First-principles data

the gas-phase dissociative ionization e⁻ + nPrCOOH → CH3CH2CH2CO2 + H⁺ + 2 e⁻, parent molecule: butyric acid
functional: ωB97M-V//ωB97X-D3(BJ)
thermochemical threshold at 0 K: 18.14 eV

WBr4 + Cl⁺ + 2e⁻ channel in the electron ionization of gas-phase WClBr4
functional: PBE0-D3(BJ)//ωB97X-D3(BJ)
remark: not checked against measurements
thermochemical threshold at 0 K: 15.68 eV

electron-induced loss of a singly charged chlorine cation from gas-phase SiHFCl leaving neutral SiHF and 2 free electrons
functional: CCSD(T)//ωB97X-D3(BJ)
remark: not checked against measurements
thermochemical threshold at 0 K: 16.22 eV

reaction Al(SiH3)Cl2(g) + e⁻ → AlCl2⁻(g) + SiH3⁺(g) + e⁻
functional: r2SCAN-D4//ωB97X-D3(BJ)
remark: not checked against measurements
thermochemical threshold at 0 K: 9.03 eV

gas-phase dissociative ionization e⁻ + CoCl2(SMe2) → CoCl2 + Me2S⁺ + 2 e⁻
functional: r2SCAN-D4//ωB97X-D3(BJ)
remark: not checked against measurements
thermochemical threshold at 0 K: 9.46 eV

gas-phase dissociative electron attachment e⁻ + iPr-fmd → (CH3)2CHNCH + NiPr⁻, parent molecule: the neutral radical of the N,N'-diisopropylformamidinato ligand
functional: CCSD(T)//ωB97X-D3(BJ)
remark: not checked against measurements
thermochemical threshold at 0 K: 3.32 eV

gas-phase negative ion formation via e⁻ + SiOBr → SiO⁻ + Br
functional: ωB97M-V//ωB97X-D3(BJ)
remark: not checked against measurements
thermochemical threshold at 0 K: 1.04 eV

gas-phase dissociative ionization e⁻ + RhCp(chd) → Rh(chd)⁺ + Cp + 2 e⁻, chd: 1,3-cyclohexadiene
functional: ωB97M-V//ωB97X-D3(BJ)
remark: not checked against measurements
thermochemical threshold at 0 K: 10.23 eV

gas-phase dissociative electron attachment e⁻ + SeHMe → SeH⁻ + CH3
functional: r2SCAN-D4//ωB97X-D3(BJ)
remark: not checked against measurements
thermochemical threshold at 0 K: 0.37 eV

electron-impact dissociative attachment of CoBr(CO)<sub>3</sub> gas forming Co(CO)<sub>3</sub> and Br⁻
functional: r2SCAN-D4//ωB97X-D3(BJ)
remark: not checked against measurements; a ground state's spin is unsure
thermochemical threshold at 0 K: -0.45 eV

the gas-phase dissociative electron attachment e⁻ + W(vinyl)Cl5 → W(vinyl)Cl4 + Cl⁻
functional: B2GP-PLYP-D3(BJ)//ωB97X-D3(BJ)
remark: not checked against measurements
thermochemical threshold at 0 K: -1.46 eV

gas-phase dissociative attachment (e + GaCl<sub>2</sub>(NH<sub>2</sub>) → NH<sub>2</sub> + GaCl<sub>2</sub>⁻)
functional: r2SCAN-D4//ωB97X-D3(BJ)
remark: not checked against measurements
thermochemical threshold at 0 K: 0.52 eV